First-principles data

optB88-vdW//rev-vdW-DF2 run on the reaction chain-C6* → CCCC* + C2* on Ru/Si-terminated CsCl-type RuSi(110), chain-C6: a chain of bare carbon atoms (remark: not checked against measurements; the surface itself rearranges) finished: reaction energy (each species adsorbed separately) = 0.73 eV
optB88-vdW//rev-vdW-DF2 run on reaction Ru(PF3)* → Ru* + PF3* on Ru(0001) precovered with 5.9 CO per nm², periodic surface cell of 1.02 square nanometres (remark: this method puts whole depositions too far uphill) finished: reaction energy (each species adsorbed separately) = -0.16 eV
optB88-vdW//rev-vdW-DF2 run on CH₂CHCH₂(ads) → CH₂CHCH(ads) + H(ads) on the Ir(111) surface (remark: not checked against measurements) finished: reaction energy (each species adsorbed separately) = -0.02 eV
optB88-vdW//r2SCAN+rVV10 run on a-HfO₂ (6.7 OH/nm²), reaction Ru(chd)(CO)3 → Ru(chd)(CO)2* + CO (Ru(chd)(CO)3 = tricarbonyl(1,3-cyclohexadiene)ruthenium), 1.19 nm² periodic slab model (remark: not checked against measurements; one patch of a glass that a learned potential made) finished: reaction energy (from the separated reactants to the adsorbed products) = 0.01 eV, reaction energy (from the separated reactants to the separated products) = 0.21 eV, desorption energy of the gaseous product = 0.19 eV
ωB97M-V//r2SCAN+rVV10 run on amorphous SiO₂ with a methylated surface, used as a model of SiOCH, having 2.8 Si-CH₃ and 1.4 OH per square nanometer, reaction O-[C5H10F3Si]* + Ru(EtCp)2 → O-Ru(EtCp)* + [C5H10F3Si]EtCp (Ru(EtCp)2 = bis(ethylcyclopentadienyl)ruthenium) at a full inhibitor layer of (dimethylamino)dimethyl(3,3,3-trifluoropropyl)silane (bound by SiMe2(C2H4CF3)(NMe2) + H* → SiC5H10F3* + C2H7N; 0.7 per nm²), 1.45 nm² periodic slab model (remark: not checked against measurements; one patch of a glass that a learned potential made; the slab may have a lower form) finished: reaction energy (from the separated reactants to the adsorbed products) = 2.56 eV, reaction energy (from the separated reactants to the separated products) = 3.82 eV
optB88-vdW//r2SCAN+rVV10 run on TiN(111) terminated by a full O overlayer where the next N plane would sit, with one H per three O, reaction O-H* + Hf(NO3)4 → O-Hf(NO3)3* + HNO3, 0.93 nm² periodic slab model (remark: not checked against measurements; the gaseous product is hardly bound there) finished: reaction energy (from the separated reactants to the adsorbed products) = -0.81 eV
r2SCAN+rVV10 run on bare W(110), reaction Mo(NtBu)2(NMe2)2 → Mo(NtBu)(NMe2)2* + NtBu* (Mo(NtBu)2(NMe2)2 = bis(tert-butylimido)bis(dimethylamido)molybdenum) at a full inhibitor layer of butanal (bound by butanal → C4H7O* + ½ H2; 4.0 per nm²), less one molecule per cell,, 1.48 nm² cell (remark: not checked against measurements; a product has no bond to the surface, and might desorb) finished: reaction energy (from the separated reactants to the adsorbed products) = 0.05 eV
optB88-vdW//r2SCAN+rVV10 run on clean Mo(110), reaction HCOOH → O2CH* + H* (by O-H scission), 1.12 nm² periodic slab model (remark: not checked against measurements) finished: reaction energy (from the separated reactants to the adsorbed products, with the surface annealed) = -2.84 eV
optB88-vdW//rev-vdW-DF2 run on NH₃(ads) → NH₂(ads) + H(ads) on ε-TaN(10-11) (N termination) (remark: not checked against measurements) finished: reaction energy (each species adsorbed separately) = -1.26 eV
rev-vdW-DF2 run on the reaction AlI3* → AlI2* + I* on Al/Ir-terminated IrAl(110) (remark: this method puts whole depositions too far uphill) finished: reaction energy (each species adsorbed separately) = -0.03 eV
PBE0-D3(BJ) on r2SCAN+rVV10 geometries run on amorphous HfSiO4, reaction Hf-O + H2O → Hf-OH + H-O of one molecule with one Hf-O bond, at one 1.98 Å bond picked as typical, with the attacked Hf bonded to 6 O, and the leaving O to 1 Si and 1 Hf at an angle of 134° to the bond (remark: the same calculation in r2SCAN+rVV10 missed its lab check on reaction energies; a learned potential made the glass; other bonds change too; the search is unsure in glasses with a metal; the attacked bond doesn't fully break) finished: reaction energy (from the free gas and the empty glass, negative if favourable) = 0.15 eV
HSE06-D3(BJ)//r2SCAN+rVV10 run on otherwise clean germanium(111)-2×2 with adatoms, reaction H* + H* → H2(g) (recombinative desorption) at an adatom and the nearest rest atom (Ge-H and Ge-H), 1.66 nm² simulation cell (remark: not checked against measurements; other bonds change too) finished: reaction energy (to the separated products) = 0.66 eV, reaction energy (to the adsorbed products, before desorption) = 0.60 eV, desorption energy of the gaseous product = 0.06 eV
rev-vdW-DF2 run on dissociation of adsorbed SiO into adsorbed O and Si on Al/Ni-terminated NiAl(110) (remark: not checked against measurements) finished: reaction energy (each species adsorbed separately) = 0.16 eV
RPBE//rev-vdW-DF2 run on the reaction Co(tmeda)Cl* → CoCl* + tmeda* on Si-terminated CoSi2(111), tmeda: tetramethylethylenediamine (remark: this method puts whole depositions too far uphill) finished: reaction energy (each species adsorbed separately) = -0.23 eV
RPBE//rev-vdW-DF2 run on (C5H5)Al(N(CH₃)₂)(a) → Al(N(CH₃)₂)(a) + C5H5(a) over Al/Co-terminated CoAl(110) (remark: this method puts whole depositions too far uphill) finished: reaction energy (each species adsorbed separately) = -0.16 eV
RPBE//rev-vdW-DF2 run on COH* dissociation into OH* and C* on the Si-terminated PtSi(011) surface (lattice parameters b < a < c) (remark: not checked against measurements; the surface itself rearranges) finished: reaction energy (each species adsorbed separately) = -0.67 eV
rev-vdW-DF2 on r2SCAN+rVV10 geometries run on silicon-rich hydrogenated amorphous silicon nitride (SiN:H) with 13% H (modelled as Si52N56H16), reaction Si-Si + HF → Si-F + H-Si of one molecule with one Si-Si bond, at one 2.41 Å bond picked as typical, with the attacked Si bonded to 1 H, 2 N and 1 Si, and the leaving Si to 3 N and 1 Si at angles of 107°, 110° and 111° to the bond (remark: the same calculation in r2SCAN+rVV10 missed its lab check on reaction energies; the glass is a bond-switching model) finished: reaction energy (from the free gas and the empty glass, negative if favourable) = -0.69 eV
r2SCAN on r2SCAN+rVV10 geometries run on vitreous CaMgSi₂O₆, reaction Ca-O + H2O → Ca-OH + H-O of one molecule with one Ca-O bond, average of 3 typical bonds (remark: the same calculation in r2SCAN+rVV10 missed its lab check on reaction energies; a learned potential made the glass; the search is unsure in glasses with a metal; many such bonds gave no path; at some sites the attacked bond doesn't fully break) finished: reaction energy (from the free gas and the empty glass, negative if favourable) = 0.65 eV
r2SCAN+rVV10//rev-vdW-DF2 run on reaction Mo((CH3)3CN)(N(CH3)2)* → Mo((CH3)3CN)* + N(CH3)2* on Si-terminated tetragonal MoSi2(112) (remark: this method puts whole depositions too far uphill) finished: reaction energy (each species adsorbed separately) = 0.17 eV
optB88-vdW//rev-vdW-DF2 run on reaction star-C4* → CCC* + C* on Si-terminated C54-TiSi2(111), star-C4: three bare carbon atoms around a fourth (remark: not checked against measurements; the surface itself rearranges) finished: reaction energy (each species adsorbed separately) = -0.24 eV
rev-vdW-DF2 run on the reaction hfac* + NH3* → Hhfac* + NH2* on Rh(111), Hhfac: hexafluoroacetylacetone (enol), hfac: hexafluoroacetylacetonate (remark: not checked against measurements) finished: reaction energy (each species adsorbed separately) = 0.20 eV
optB88-vdW//r2SCAN+rVV10 run on a-Al₂O₃ (7.2 OH/nm²), reaction [C4H12NSi]* + Mo(C6H6)2 → [C4H12NSi]Mo(C6H6)* + C6H6 at a full inhibitor layer of bis(dimethylamino)dimethylsilane (bound by SiMe2(NMe2)2 + H* → SiC4H12N* + C2H7N; 1.8 per nm²), 1.11 nm² periodic slab model (remark: not checked against measurements; a structure isn't fully relaxed; one patch of a glass that a learned potential made; the slab has a lower form) finished: reaction energy (from the separated reactants to the separated products) = 1.57 eV
RPBE//rev-vdW-DF2 run on the reaction CH3O* → HCHO* + H* on Al-terminated Al3Ti(110) (remark: not checked against measurements) finished: reaction energy (each species adsorbed separately) = 1.20 eV
optB88-vdW//rev-vdW-DF2 run on reaction AlH(Cp)* → AlH* + (Cp)* on Al-terminated γ-TiAl(110) (remark: this method puts whole depositions too far uphill) finished: reaction energy (each species adsorbed separately) = 0.23 eV
optB88-vdW//rev-vdW-DF2 run on surface reaction SiH₃SiH₂SiH₂_ads → SiH₃SiH₂_ads + SiH₂_ads on TaSi₂(10-12), Si termination (remark: not checked against measurements) finished: reaction energy (each species adsorbed separately) = -0.32 eV
HSE06-D3(BJ)//r2SCAN+rVV10 run on clean Si(001)-2x1, P top layer, reaction 2 P (top layer) → P2(g) + a dimer vacancy (desorption of a group V dimer) at the two atoms of one dimer (bare P and bare P), 2.36 nm² simulation cell (remark: not checked against measurements; for the first to leave a perfect terrace) finished: reaction energy (to the separated products) = 6.10 eV
r2SCAN+rVV10 run on H-covered Ge(001)-2×1, with one Sn atom as the first atom's partner in its dimer, reaction H* + H* → H2(g) (recombinative desorption) at neighbouring atoms of two dimers in one row (Ge-H and Ge-H), 2.56 nm² cell (remark: not checked against measurements) finished: reaction energy (to the separated products) = 1.59 eV, reaction energy (to the adsorbed products, before desorption) = 1.52 eV, desorption energy of the gaseous product = 0.07 eV
optB88-vdW//rev-vdW-DF2 run on CH₃NH₂* → CH₂NH₂* + H* on Al/Rh-terminated RhAl(110) (remark: not checked against measurements) finished: reaction energy (each species adsorbed separately) = 0.27 eV
PBE0-D3(BJ) on r2SCAN+rVV10 geometries run on amorphous SiO_x (x = 1.75) in a supercell of composition Si₄₀O₇₀, reaction Si-O + NH3 → Si-NH2 + H-O of one molecule with one Si-O bond, lowest value found among bonds of this type (remark: the same calculation in r2SCAN+rVV10 missed its lab check on reaction energies; the glass is a bond-switching model) finished: reaction energy (from the free gas and the empty glass, negative if favourable) = -0.22 eV
rev-vdW-DF2//r2SCAN+rVV10 run on bare silicon (001) wafer surface, 2×1 reconstructed, reaction PH3(g) → PH2* + H* (dissociative adsorption) at the two atoms of one dimer (bare Ge and bare Ge), 2.36 nm² simulation cell (remark: not checked against measurements) finished: reaction energy (from the separated reactants to the product) = -1.34 eV
RPBE//rev-vdW-DF2 run on HCN_ads → CN_ads + H_ads on silicon-terminated NbSi₂(10-12) (remark: not checked against measurements) finished: reaction energy (each species adsorbed separately) = 0.33 eV
ωB97M-V//r2SCAN+rVV10 run on Si(100)-(2×1), with one H on each dimer atom, etch step (*Si)2(*SiH)GeH + HCl(g) → (*Si)(*SiH)GeHCl + *SiH (HCl breaking the Ge-Si back bond; Ge in place of the reacting Si atom), 1.18 nm² cell (remark: not checked against measurements) finished: reaction energy (from the separated reactants to the product) = 0.09 eV